The reaction C2H2(g) → C2H2* (addition to dangling bonds; one C atom bonds to each site) at the two atoms of one dimer (bare Ge and bare Ge) on clean Si(001)-(2×1) (A = 2.36 nm² per surface cell) was studied in transition-state theory on RPBE//r2SCAN+rVV10 (remark: r2SCAN+rVV10 missed its lab check on barriers), where its log10(rate/s⁻¹) per free site from the gas at 1 Torr, 400 °C equals 1.3, its log10(rate/s⁻¹) per free site from the gas at 1 Torr, 600 °C equals 1.7, its log10(rate/s⁻¹) per free site from the gas at 1 Torr, 800 °C equals 1.9 and its log10(rate/s⁻¹) per free site from the gas at 1 Torr, 1000 °C equals 2.1. An O atom (in HHfI2O; bonded to H and Hf; accepting an H bond from O) of the adsorbed product of the step O-HfI3* + H2O → O-HfI2(OH)* + HI (earlier: HfI4 binds at O-H and loses I as HI) on (101) face of alpha-cristobalite SiO2 carrying 4.9 hydroxyls per square nanometre as single silanols (adsorbed at an areal density of 0.61/nm²) was studied in r2SCAN ΔSCF on r2SCAN+rVV10 geometries (remark: not checked against measurements; the product may have lower forms), where its ΔE_B(O 1s) relative to O bound to 2 H in H2O(g) equals -2.04 eV, its O 1s BE shift, initial-state part (reference: O bonded to 2 H in gas-phase H2O) equals 0.72 eV and its final-state contribution to the O 1s core-level shift relative to O bonded to 2 H in gas-phase H2O equals -2.76 eV. The recoil ejection of SiF from the surface of Si(111) with singly terminated top-layer atoms (7.8 per nm² carrying F instead of H, any others keeping H) (T = 0 K, supercell area 1.15 nm², one trajectory following a 7.607 eV outward normal recoil of the whole SiF species, with its Si atom 1.61 Å deeper than the topmost atom and 3 Si–Si bonds to the surface) was studied in r2SCAN molecular dynamics, where its SiF height at 9.45 fs relative to its initial position equals 0.52 angstrom, its SiF height at 20.08 fs relative to its initial position equals 1.03 angstrom, its SiF height at 33.8 fs relative to its initial position equals 1.54 angstrom, its SiF height at 50.38 fs relative to its initial position equals 2.03 angstrom, its SiF height at 68.99 fs relative to its initial position equals 2.52 angstrom and its SiF height at 91.88 fs relative to its initial position equals 3.04 angstrom. An O atom (bonded to 2 In, 1 Ga and 1 Zn; 2.81 Å from the defect) at interstitial H (charge -1; as H on metal; nearest metals Zn at 1.7 Å, In at 1.8 Å, In at 2.7 Å, Zn at 3.3 Å and In at 3.4 Å) in non-crystalline In–Ga–Zn oxide with [In]:[Ga]:[Zn] = 1:3:6 was studied in r2SCAN (remark: such values missed their lab check; a learned potential made the glass; usually not the lowest form at this charge), where its ¹⁷O C_Q equals -2.02 MHz and its η (EFG) equals 0.43. Within HSE06, monoclinic (P21/c) Hf0.5Zr0.5O2 with Sc on 18.8% of the cation sites and compensating vacancies on 4.69% of the O sites (stress-free, one quasi-random Hf13Zr13Sc6O61 cell) (remark: not checked against measurements) is found to have a mean optical dielectric constant of 4.26. An In atom (bonded to 6 O; 2.92 Å from the defect) at interstitial H (charge +1; as a hydroxyl; nearest metals Zn at 2.2 Å, In at 2.5 Å, In at 2.5 Å, Zn at 2.7 Å and In at 2.8 Å) in amorphous In-Zn oxide (In:Zn = 5:1) was studied in r2SCAN (remark: not checked against measurements; a learned potential made the glass; without the cell's charged background, about 0.2 eV higher per unit of positive charge; with the core hole its sign may differ), where its ΔE_B(In 1s, initial state) with respect to the pristine-film In average equals 0.11 eV and its initial-state In 1s core-level binding energy shift relative to the same atom in the defect-free structure equals 0.11 eV. an adsorbed Al atom on the Ca termination of C15 Al2Ca(100) (unreconstructed surface, lowest-energy termination) was studied in RPBE + transition-state theory with r2SCAN vibrations (remark: the same calculation in r2SCAN missed its lab check on pure metals' adatoms; this ideal face wouldn't be stable in equilibrium), where its log10 of the single-defect diffusivity D in cm²/s at T = 300 °C along the slower of two orthogonal in-plane directions equals -7.9, its log₁₀(δD_s in cm³/s) at 100 °C (slower of two orthogonal surface directions, stoichiometric crystal) equals -23.7, its log₁₀(δD_s in cm³/s) at 300 °C (slower of two orthogonal surface directions, stoichiometric crystal) equals -18.8 and its log₁₀(δD_s in cm³/s) at 400 °C (slower of two orthogonal surface directions, stoichiometric crystal) equals -17.4. D023 Al3Hf [I4/mmm] was studied in rev-vdW-DF2, where its minimum Al-Al distance equals 2.819 angstrom and its minimum Al-Hf distance equals 2.820 angstrom. Within transition-state theory on r2SCAN+rVV10, the reaction [C4H10O3P]* + Mo(PhEt)2 → [C4H10O3P]Mo(PhEt)* + PhEt (Mo(PhEt)2 = bis(ethylbenzene)molybdenum) at a full inhibitor layer of butylphosphonic acid (bound by BuPO3H2 → PC4H10O3* + ½ H2; 5.4 per nm²), less one molecule per cell, on W (110), bare (1.48 nm² periodic slab, gas held at 10 Pa) (remark: not checked against measurements; from a constrained structure, not a true saddle; the reference layer relaxed to a lower form; with estimated vibrations) is found to have a log10 of the first-order pre-exponential factor for reaction of the adsorbed species in s⁻¹ at 250 °C of 11.6 and a log k (base 10, k in s⁻¹) for the surface reaction from the adsorbed state at 250 °C of -18.0. A surface Mo atom (bonded to O and 10 Mo, and to N of the adsorbate; 1.1 Å below the adsorbate-free surface's top heavy atom) beside intact adsorbed pyridine on Mo(110), with half a layer of O in threefold hollows (2×1) (coverage 0.89 per nm²) was studied in RPBE ΔSCF on r2SCAN+rVV10 geometries (remark: its lab check passed, but had no case like this), where its Mo 3d5/2 binding energy (referenced to the Fermi level, calibrated to one measured line) equals 228.06 eV and its Mo 3d5/2 relative binding energy (substrate line set to zero) equals 0.17 eV. Within r2SCAN-D4//ωB97X-D3(BJ), the breakup of a free In(SiH3) molecule into atomic indium and SiH3⁻ on electron capture (remark: not checked against measurements) is found to have a thermochemical onset at 0 K of 0.65 eV. Pmmn Cu3Al(100) with one adsorbed F atom per cell (92 Å² surface cell, with the a axis shorter than b) was studied in r2SCAN, where its mean Al-F bond length at the interface with the substrate, added-atom bonds only equals 1.72 angstrom. Ge on Sb's site in AlSb [F-43m] (charge -1, no free-carrier scattering) was studied in r2SCAN + T-matrix and Boltzmann transport (remark: this method missed its lab check on dopants that give free carriers; the defect's scattering is probably a little low), where its defect concentration for a 10% reduction in lattice thermal conductivity at 300 K equals 1.4e+19 per cm³ and its defect concentration for a 50% reduction in lattice thermal conductivity at 300 K equals 2.7e+20 per cm³. Within rev-vdW-DF2, CHOH adsorbed on the Ir(211) surface is found to have a shortest C-Ir distance (adsorbate C, surface Ir) of 2.09 angstrom, a C–H bond distance in the adsorbate of 1.10 angstrom, a C–O bond distance in the adsorbate of 1.35 angstrom and an O–H bond distance in the adsorbate of 0.99 angstrom. wurtzite Al0.75Sc0.25N doped with 4.17% Lu on the cation sites (fully relaxed, one Al34Sc12Lu2N48 SQS, lowest unconstrained polarization switching pathway found for 48 f.u.) was studied in LDA (remark: not checked against measurements), where its energy barrier for polarization reversal equals 70.0 meV per formula unit. Within r2SCAN + Landauer transport, the hcp Ru(0001) / D022 Al3Ta(112) junction (bottom-up sequence, lattice matching 13:3 (surface cells), largest strain 2%, in-plane rotation of close-packed rows 21° per successive crystal) (remark: this method missed its lab check on sharp joins of pure metals; an idealized interface; sensitive to the cell, as the crystal has few channels) is found to have a Sharvin-corrected specific resistance of 6.87 fΩ m², a 1 − T̄ for electrons incident from the lower Ru (T̄ = mean transmission probability) of 94.8 %, a R̄ for electrons incident from the upper Al3Ta of 27.4 % and a Landauer G/A of 0.08886 ×10¹⁵ S/m². A H interstitial in monoclinic Ga2O3 (charge +1, atom: O with 1 H at 1.07 Å, 3 Ga at 1.93 to 2.12 Å and 1 O at 2.46 Å, 1.1 Å from the defect) was studied in HSE06 ΔSCF on r2SCAN geometries (remark: such values missed their lab check; r2SCAN's shift here is over 25% off that measured for like bonds), where its O 1s BE shift referenced to the same crystallographic site in the pristine host equals 2.03 eV and its ΔE_B(O 1s) relative to the perfect-crystal O site average equals 2.16 eV. A B vacancy defect in cubic BAs [F-43m] (overall spin moment 1 μB when the defect charge is -2, 0 μB when it is -3) was studied in HISS (remark: such values missed their lab check), where its emission linewidth at 0 K for electron capture by the -2 charge state equals 0.14 eV and its emission linewidth at 0 K for hole capture by the -3 charge state equals 0.14 eV. β-Ga2O3 (C2/m) with Zr on 1.67% of the Ga sites (6.3×10²⁰ cm⁻³) (periodic array of neutral dopants, site beside 6 O, at the undoped r2SCAN lattice, no spin-orbit coupling) was studied in TASK on r2SCAN geometries (remark: not checked against measurements), where its impurity scattering potential for electrons (rms matrix element times cell volume) at q = 0.56 Å⁻¹ and 0.92 eV from the conduction band edge equals 16 eV Å³. Within r2SCAN, an extra In atom in amorphous Si4O5N2 (charge +1, mean over cells' lowest sites) (remark: a learned potential made the glass) is found to have a Bader charge of In of 0.83 e and a total magnetic moment of 0 μB. Within r2SCAN molecular dynamics, one impact of a neutral 35 eV Ar atom on clean monoclinic HfO2(-111) surface (incident along the normal, aimed at a point 0.1 Å from the highest atom, which is O, on a line that passes 0.10 Å from O at the top and 1.82 Å from Hf 0.9 Å below the top, slab at 0 K, depths below the host's highest atom, negative above it) (remark: one trajectory, not a mean) is found to have a slab kinetic energy at 289.2 fs of 12.09 eV. the gas-phase dissociation ZnMe2(py)⁺ → ZnMe(py) + CH3⁺ (py: pyridine) was studied in ωB97M-V//ωB97X-D3(BJ) (remark: not checked against measurements), where its energy change on dissociation at 0 K equals 5.35 eV. the gas-phase dissociation InMe2(acac)⁻ → InMe(acac)⁻ + CH3 (acac: acetylacetonato) was studied in ωB97M-V//ωB97X-D3(BJ) (remark: not checked against measurements), where its energy change on dissociation at 0 K equals 1.48 eV. An O atom (bonded to 1 In and 3 Zn; 3.86 Å from the defect) at interstitial H (charge -1; as a hydroxyl; nearest metals Ga at 2.5 Å, In at 2.5 Å, In at 2.6 Å, In at 2.7 Å and Zn at 2.8 Å) in amorphous In-Ga-Zn oxide (In:Ga:Zn = 1:1:4) was studied in r2SCAN (remark: such values missed their lab check; a learned potential made the glass; it may ionize in a larger cell; metals trap two of the electrons, and in HSE06 such forms are almost never as stable as charge +1; includes a lasting rearrangement of the glass), where its ¹⁷O C_Q equals 2.40 MHz and its η (EFG) equals 0.27. wurtzite AlN with B on 16.7% of the cation sites ((0001) film at 0% biaxial strain, one quasi-random Al40B8N48 cell) was studied in PBEsol (remark: not checked against measurements), where its cell length a equals 3.025 angstrom and its c-axis lattice constant equals 4.849 angstrom. Within rev-vdW-DF2, SiClF3(ads) on NbSi2(10-12) with Si termination (remark: this method missed its lab check on binding energies) is found to have a harmonic ΔG_ads at 200 °C, 10 Pa of 0.88 eV, a harmonic ΔG_ads at 300 °C, 10 Pa of 1.11 eV and a harmonic ΔG_ads at 400 °C, 10 Pa of 1.33 eV. Within PBEsol + Boltzmann transport with a constant relaxation time, C49 ZrSi2 (DFT-r2SCAN optimised structure, c_0 < a_0 < b_0) (remark: the same calculation in r2SCAN missed its lab check on Hall coefficients for a constant mean free path; a component's sign depends on the scattering that is assumed; so anisotropic that a polycrystal's value can lie far from the mean) is found to have a normal Hall coefficient at 295 K (low field along a, negative for n-type conduction) of -14.9 ×10⁻¹⁰ m³/C, an initial slope dρ_H/dB of the ordinary Hall resistivity for B ∥ b at 295 K (negative if electron-like) of -1.77 ×10⁻¹⁰ m³/C, a R_H (ordinary, B → 0, B ∥ c, T = 295 K, negative if electron-like) of -18.0 ×10⁻¹⁰ m³/C and a direction-averaged ordinary low-field Hall coefficient R_H at 295 K (negative for electrons) of -11.6 ×10⁻¹⁰ m³/C. an M-phase (P21/c) HfO2 (001) film with 6 layers of metal ions and vacuum on both sides (2×1 cell, bare, doped with 1 Si for Hf per 53 Å² cell, dopants in the outermost cation layer) was studied in r2SCAN+rVV10 (remark: not checked against measurements; includes a lasting rearrangement of the host; the k-mesh can miss a band edge), where its ionization energy of the surface near the dopants equals 7.76 eV, its ionisation potential of the surface furthest from the dopants equals 6.91 eV, its electron affinity of the surface near the dopants equals 4.07 eV, its electron affinity of the far surface equals 3.22 eV and its theoretical E_g (counting any surface states) equals 3.69 eV. Within LAK on r2SCAN geometries, an O atom (bonded to 2 Ga and 1 Zn at 1.85 to 1.92 Å) (the 3rd highest in coupling of 3 such) in non-crystalline In–Ga–Zn oxide with [In]:[Ga]:[Zn] = 1:3:2 (quenched sample no. 7, free of defects) (remark: such values missed their lab check; a learned potential made the glass) is found to have a ¹⁷O C_Q of 3.65 MHz. Within TASK, a Si dangling bond (two Si and one O back bonds) near the interface of La-doped HfO2/SiO2/Si(001) (d = 0.4 Å into Si, interface 4: lower Si(001)/SiO2) (remark: one site in one model; the same calculation in HSE06 failed its lab check) is found to have an effective electron correlation energy, U_eff, of the defect in charge state 0 of 1.03 eV. Within r2SCAN+rVV10 with HSE06 band edges, N on As's site in zinc-blende InAs [F-43m] (with the pure elements as reservoirs) (remark: not checked against measurements) is found to have a midgap formation energy of 1.54 eV and a most stable charge state with the Fermi level at midgap of 0.00 e. Within r2SCAN, an O atom (bonded to 1 Ga and 3 Zn; 3.05 Å from the defect) at an O vacancy (charge 0; the missing O was bonded to 1 Ga and 2 Zn; nearest metals Ga at 1.4 Å, Zn at 1.8 Å, Zn at 1.9 Å, Ga at 2.9 Å and Ga at 3.0 Å) in a-InGaZnO4 model prepared by cooling at 3 K/ps (remark: such values missed their lab check; a learned potential made the glass) is found to have a ¹⁷O C_Q of 2.09 MHz and a η (EFG) of 0.35.